DFT results

r2SCAN gives interstitial B at the metastable form of the coincidence interface of tetragonal MoSi2(110) with O-terminated α-quartz SiO2(0001) (1.59 nm² of interface per solute atom, surface cell ratio 9:7, relative rotation 19°, residual SiO<sub>2</sub> strain 4.4% / 4%) (remark: not checked against measurements; an idealized interface, with no sites tried inside the SiO2; the partner has distorted; the clean interface may be only metastable; the host has moments that may be an artifact; the conductor would break within itself first; the fracture surfaces are metastable; the bare oxygen-rich face may have a lower form) an interstitial-solute segregation energy to the MoSi<sub>2</sub> fracture surface from bulk MoSi<sub>2</sub> (negative for favorable segregation) of -2.40 eV.